an extra Mo atom in hydrogenated amorphous silicon carbonitride (SiCN:H) with 21% H, mean over cells' lowest sites
functional: PBEsol on r²SCAN geometries
remark: not checked against measurements; the glass is a bond-switching model; the guest binds to a flaw of the glass in some cells; this method may prefer other sites
donor level (1+/0) above E_v: 0.25 eV

bare (010) β-Ga₂O₃, reacted HCOOH (split into CHO2 (on Ga) and H (on O)), 0.73 nm⁻² coverage
functional: r²SCAN on r²SCAN+rVV10 geometries
remark: the surface is metastable, as it has a lower form; other products may be lower
vacuum level with the adsorbate relative to that of the adsorbate-free surface: -0.63 eV

the reaction hfac* → CF3CCHC(CF3)O* + O* on Al/Cu-terminated θ-CuAl2(101), hfac: hexafluoroacetylacetonate
functional: harmonic transition-state theory on RPBE//rev-vdW-DF2
remark: the surface itself rearranges; further bonds break past the saddle
log10 k_fwd (s⁻¹) at 200 °C: 7.5
log10 k_fwd (s⁻¹) at 300 °C: 8.5
log10 k_fwd (s⁻¹) at 400 °C: 9.2

bare (111)-oriented copper surface, C atom (bonded to 4 Cl) of intact adsorbed CCl4, 1.14 nm⁻² coverage
functional: r²SCAN+rVV10
remark: at best metastable, as a reacted form is lower
C-Cl bond length (min): 1.76 Å
maximum C–Cl bond length: 1.80 Å
vertical distance above the highest heavy atom of the adsorbate-free surface: 3.3 Å

InGaZnO₄ (indium gallium zinc oxide) [P2/m], Va_In–Al_Zn, ordered cation arrangement, at the In site with 6 O nearest neighbours, mean distance 2.19 Å, net magnetization 2 μB in charge state 0 and 1 μB in charge state -1
functional: HISS
remark: one charge is never the lowest (negative U); the same atoms are lower as another defect; the spin is unsure; such barriers missed their lab check, and real ones can be far lower
non-radiative electron-capture barrier by Marcus theory, starting from charge state 0: 0.23 eV
ΔE_b for hole capture, q = -1 (classical, from potential energy curves along the configuration coordinate): 0.00 eV
non-radiative hole-capture barrier by Marcus theory, starting from charge state -1: 0.00 eV

HCHO/Mo(110) with 2.3 acac nm⁻² preadsorbed, 1.75 nm² cell, acac: acetylacetonate
functional: rev-vdW-DF2
remark: the layer has a lower arrangement that the search missed
shortest adsorbate-to-substrate C–Mo bond distance: 2.30 Å
shortest adsorbate-to-substrate H–Mo bond distance: 2.08 Å
shortest adsorbate-to-substrate O–Mo bond distance: 2.12 Å
longest C-H bond length in the adsorbate: 1.15 Å
intra-adsorbate C–O bond length: 1.43 Å

hydroxylated monoclinic HfO₂(001) with 7.6 bridging OH per nm², recoil ejection of Hf from the surface, kick along the outward normal to the Hf atom, which has 6 Hf-O bonds to the surface and lies 1.70 Å below the highest atom, 1.06 nm² cell at 0 K, one trajectory after a recoil of 12.63 eV, the departing fragment being the kicked atoms with any ligands that hung on them, less any that have broken away
functional: r²SCAN molecular dynamics
remark: may be off, as the trajectory didn't conserve energy well
height gained by the departing fragment at t = 14.8 fs: 0.53 Å
height gained by the departing fragment at t = 31.3 fs: 1.03 Å
height gained by the departing fragment at t = 50.8 fs: 1.53 Å
height gained by the departing fragment at t = 73.3 fs: 2.02 Å
height gained by the departing fragment at t = 103.3 fs: 2.51 Å
height gained by the departing fragment at t = 145.3 fs: 3.00 Å

cubic BN, Hᵢ–Mg_B, charge 0, nearly C3v symmetry, local vibrational mode: the only one, mainly a stretch of N-H
functional: r²SCAN
ν_anh(0→1) of the uncoupled mode: 3412 cm⁻¹
anharmonic v = 0 → 2 transition wavenumber: 6604 cm⁻¹
anharmonically corrected fundamental band position after H-to-D exchange: 2532 cm⁻¹
hydrogen-to-deuterium ratio of anharmonic vibrational wavenumbers: 1.348
relative anharmonic correction to the harmonic frequency: -5.6 %

bare AlN(10-10), ordered monolayer of the sulfonic acid C12H26O3S (R-SO3H → RSO3* + H*, R = dodecyl, H* on a surface anion), 3.24 molecules per nm², 1 per cell
functional: rev-vdW-DF2
remark: this kind of calculation missed its lab check
adlayer thickness from the outermost atom of the uncoated surface to that of the adsorbates, disregarding hydrogen: 12.2 Å

GaN (gallium nitride), Sc_Ga–Mn_Ga, charge 0, spin 2, about Cs symmetry, nucleus: Mn with 4 N at 1.92 to 2.04 Å, part of the defect and with the most spin
functional: DD-PBE0 on HSE06 geometries
∫(ρ↑ − ρ↓) dV over the atom's Voronoi cell: 3.733 electrons

reaction of adsorbed Al(CH₃)₃ with adsorbed RhCl(CO)₂ to form adsorbed Al(CH₃)₃Cl and Rh(CO)₂ on Rh(100)
functional: optB88-vdW//rev-vdW-DF2
remark: the same calculation in rev-vdW-DF2 missed its lab check; DFT didn't follow the whole path; the top lies below the separated reactants or products
E_TS − E_IS, with the reactants adsorbed separately as the initial state: -0.07 eV

a-In–Ga–Zn–O with cation ratio In:Ga:Zn = 1:3:2, O atom (bonded to 1 Ga and 2 Zn; 3.07 Å from the defect) at interstitial H (charge +1; as a hydroxyl; nearest metals Ga at 2.3 Å, Zn at 2.4 Å, Zn at 2.4 Å, Ga at 2.7 Å and Zn at 2.7 Å)
functional: LAK on r²SCAN geometries
remark: such values missed their lab check; a learned potential made the glass; the sign means little, as η is near 1
C_Q(¹⁷O): 2.95 MHz

zinc-blende BP, Sb_B center, charge state +2
functional: HSE06 (partly with r²SCAN force constants) + T-matrix
remark: not checked against measurements; from a small supercell, whose images affect the defect strongly
lowest phonon scattering resonance frequency (sharp or broad) from phase-shift analysis: 3.9 THz

amorphous ZrO2 on amorphous Al2O3, O atom (bonded to 3 Zr at 2.02 to 2.28 Å; 4.1 Å from the defect's centre; 5.0 Å into the amorphous ZrO2 from the other interface) at interstitial H (charge -1; 5.2 Å into the amorphous ZrO2 from the interface) in a stack
functional: HSE06 ΔSCF
remark: atoms' shifts narrowly missed their lab check; one small model of the interface; includes a wider rearrangement of the stack
O 1s chemical shift from the average binding energy in the bulk-like region of the amorphous ZrO₂ in the absence of the defect: -0.25 eV

gaseous CoCp(vtms), name: (cyclopentadienyl)(vinyltrimethylsilane)cobalt
functional: ωB97M-V//ωB97X-D3(BJ)
remark: not checked against measurements
IP_vert: 7.16 eV
adiabatic electron affinity: 0.82 eV
anion vertical detachment energy: 0.94 eV

am-In₂O₃, O atom (bonded to 3 In; 2.67 Å from the defect) at interstitial H (charge -1; as H on metal; nearest metals In at 1.9 Å, In at 2.1 Å, In at 2.9 Å, In at 3.3 Å and In at 3.4 Å)
functional: LAK on r²SCAN geometries
remark: such values missed their lab check; a learned potential made the glass; usually not the lowest form at this charge
C_Q(¹⁷O): 3.94 MHz

unpassivated (101̄0) face of wurtzite ZnO, ordered monolayer of the alcohol C12H26O (R-OH → RO* + H*, R = dodecyl, H* on a surface anion), 2-molecule cell, 3.98 molecules/nm²
functional: rev-vdW-DF2
remark: this kind of calculation missed its lab check; protons moved, so the layer isn't quite the equation's product
adlayer thickness from the outermost atom of the uncoated surface to that of the adsorbates, disregarding hydrogen: 12.0 Å

amorphous indium-gallium oxide (3:1 In:Ga), O atom (of those within 4 Å) whose 1s level changes most at interstitial H (charge -1)
functional: HSE06 ΔSCF on r²SCAN geometries
remark: not checked against measurements; a learned potential made the glass; without the cell's charged background, about 0.2 eV higher per unit of positive charge; some sites may ionize in a larger cell; some sites aren't minima in HSE06; some sites include a lasting rearrangement of the glass; most sites probably have a lower form
O 1s BE shift vs. the defect-free film's O mean (average of 34 sites): -0.39 eV
ΔBE(O 1s) relative to the O mean in the defect-free film (min of 34 sites): -1.04 eV
maximum ΔE_B(O 1s) over 34 sites, referenced to the mean for O in the defect-free film: 0.32 eV
chemical shift of the O 1s binding energy with respect to its average in the defect-free film, averaged over the 8 O atoms bound to 2 In and 1 Ga: -0.28 eV
O 1s ⟨ΔE_b⟩ over the 10 sites with bonds to 3 In (zero at the mean O binding energy of the film without defects): -0.62 eV
chemical shift of the O 1s binding energy with respect to its average in the defect-free film, averaged over the 3 O atoms bound to 3 In and 1 Ga: -0.22 eV

an O vacancy near the interface of amorphous SiO2 on monolayer MoS2, 3.2 Å into the amorphous SiO2 from interface 1, total charge 0, reaction: Si-Si + H2 → Si-H + H-Si
functional: r²SCAN+rVV10
remark: one path at one site in one model; may include a change elsewhere in the stack; not checked against measurements
relative energy of the initial state (zero: separated neutral site and H₂ gas molecule): -0.11 eV
apparent activation energy relative to the separated neutral site and gas-phase H₂: 2.11 eV
energy of the reaction-path end point relative to the neutral site and H₂ at infinite separation: -0.90 eV

reaction Ir(MeCp)(chd)* → Ir(cyclo[C(CH2)CHCHCHCH])(chd)* + H* on Ir(100), chd: 1,3-cyclohexadiene
functional: optB88-vdW//rev-vdW-DF2
remark: the same calculation in rev-vdW-DF2 missed its lab check; an adsorbate's ring lies on the surface, and has nearly left its metal
E_TS − E_IS, with the adsorbed reactant as initial state: 0.86 eV

HF₂⁻ attack on a Ti(OH)₃-OTi(OH)₃ cluster representing TiO₂ with Ti–O bond rupture in aqueous medium, 2 additional explicit water molecules, 1 M etchant, pathway in which the metal first binds the incoming group
functional: r²SCAN-D4/SMD//B3LYP-D4
remark: this method missed its lab check; the change with temperature is unreliable; the metal has fewer neighbors than in many solids, so may react far more easily than its film; the metal may hold too few waters; ωB97M-V's barriers on metals are below measured ones; forms with a further bridge, which can be much lower, were left out
log10 of the per-bond transition state theory rate in s⁻¹ at 80 °C in 1 M etchant: 6.9

ZrC (zirconium carbide) [Fm3̄m], vacancy-mediated migration of silver, C-site species + V_C pair, chemical-potential range cut off by elemental precipitation or spontaneous vacancies, stability against other compounds not imposed
functional: r²SCAN
remark: this method missed its lab check; diffusion in real samples may be far faster
Zr-rich activation energy for diffusion via equilibrium vacancies: 3.29 eV
C-rich activation energy for diffusion via equilibrium vacancies: 4.43 eV

SiClI₃ on Co/Si-terminated CoSi₂(110)
functional: optB88-vdW//rev-vdW-DF2
remark: the same calculation in rev-vdW-DF2 missed its lab check
adsorption energy (negative values indicate binding): -1.20 eV
formation energy ΔE_f with respect to gaseous HCl, SiH₄, HI and H₂: -4.03 eV

a-In–Ga–Zn–O with cation ratio In:Ga:Zn = 2:1:3, H atom (neighbours In at 1.92 Å (which has 5 O), In at 1.96 Å (4 O); nearest O at 2.67 and 2.75 Å) at interstitial H (charge -1; as H on metal; nearest metals In at 1.9 Å, In at 2.0 Å, In at 3.0 Å, Zn at 3.5 Å and Zn at 3.6 Å)
functional: HSE06 on r²SCAN geometries
remark: such values missed their lab check, which had only other elements; a learned potential made the glass; usually not the lowest form at this charge; includes a lasting rearrangement of the glass
electric quadrupole coupling constant C_Q of the ²H nucleus: 0.065 MHz
quadrupolar asymmetry parameter η_Q: 0.03